Computed values

Formula & System & Theory & Remark & Result \\
\hline
dissociative electron attachment to gas-phase Rh(SiH$_3$)(CO) producing Rh(SiH$_3$)⁻ and CO & - & ωB97M-V//ωB97X-D3(BJ) & not checked against measurements & thermodynamic threshold (T = 0 K) 0.53 eV \\
the reaction Ir(hfac)* → Ir(CF3C(O)CC(CF3)O)* + H* on Ir(111) & hfac: hexafluoroacetylacetonate & optB88-vdW//rev-vdW-DF2 & this method puts whole depositions too far uphill & ΔE$_{rxn}$ (species adsorbed separately) 0.13 eV \\
reaction Co(tmeda)Cl* → Co(tmeda)* + Cl* on Co/Si-terminated CoSi(100) & tmeda: tetramethylethylenediamine & rev-vdW-DF2 & this method puts whole depositions too far uphill & ΔE$_{rxn}$ (species adsorbed separately) 0.52 eV \\
reaction Al(C2H5)2(acac)* → Al(C2H5)(acac)* + C2H5* on Al/Ni-terminated NiAl(110) & acac: acetylacetonate & optB88-vdW//rev-vdW-DF2 & this method puts whole depositions too far uphill & ΔE$_{rxn}$ (species adsorbed separately) -0.12 eV \\